- YCrSnO6 (space group Cc): r2SCAN+U enthalpy of formation -2.4 eV atom⁻¹
- Cs$_2$BaCl$_4$ (space group Pbam): r2SCAN+rVV10 m*$_h$,b 8.9 m0, c-axis hole effective mass 11 m0, hole effective mass along the a axis 11 m0